Calculated properties

Our DFT code (r2SCAN) run on SnSe:Li ([Li] = 10^19.6 cm⁻³, growth temperature 450 °C, anion share 1) (remark: in holes, at the solubility limit) finished: log10 of the doping limit per cm³ = 20.06
VASP (PBEsol with hybrid band edges) run on ZnTe:P ([P] = 10^16.9 cm⁻³, growth temperature 1000 °C, anion share 0.3) (remark: in holes, at the solubility limit) finished: log10 of the doping limit per cm³ = 19.30
VASP (PBEsol with hybrid band edges) run on GaAs:Be ([Be] = 10^18.45 cm⁻³, growth temperature 1000 °C, anion share 0.65) (remark: in holes, at the solubility limit) finished: log10 of the doping limit per cm³ = 20.35